- amorphous SiO2 with 4.1 Si-CH3 per nm², C atom (in a molecule with no bond to the surface; bonded to 2 H, N and C; one of 4 alike) of intact adsorbed Hf(NEtMe)4, coverage 0.69 per nm²: PBEsol ΔSCF on r²SCAN+rVV10 geometries (remark: its lab check passed, but had no case like this; one small patch, and a learned potential made the glass) C 1s XPS binding energy referred to the vacuum level of the surface before adsorption and calibrated to a single measured peak 290.05 eV